Simulation summary

crystal & space group & case & method & result \\
\hline
potassium sodium copper oxide K$_{2}$NaCuO$_{2}$ & P4$_{2}$/mnm & - & DFT-PBE & formation energy per atom -1.05 eV atom⁻¹ \\
silver bismuth selenide Ag$_{3}$BiSe$_{3}$ & R3c & - & r2SCAN+D4 & net magnetization 0.00 μB/atom \\
intermetallic PaIr$_{2}$Ga & Pmma & - & DFT (r2SCAN) & mean atomic volume 18.7 Å3/atom \\
intermetallic Sr$_{2}$Sn & Fm$\bar{3}$m & compare: structure & BEEF-vdW against the same structure & BEEF-vdW energy difference, this structure minus the lower one in its trial report 32 meV atom⁻¹ \\